Simulation summary

[HSE06] GeSiO4 [Cmmm]: theoretical minimum vertical band gap = 4.881 eV
[GGA-PBEsol] YSc2InN4 [P2/m]: mean atomic volume = 12 Å^3/atom
[HSE06@PBE] Bi2CdS4 [I-42d]: theoretical energy gap = 1.5 eV
[GGA-PBE] rock-salt ZrN [Fm-3m], uniaxial [001] strain of -2.4%, laterally clamped: D(E) averaged from about 0.2 eV below to about 0.2 eV above EF = 0.324 states/eV per atom, average Fermi velocity = 10.26 10⁵ m/s, elastic strain energy = 12.75 meV atom⁻¹, uniaxial stress (tension positive) = -14.34 GPa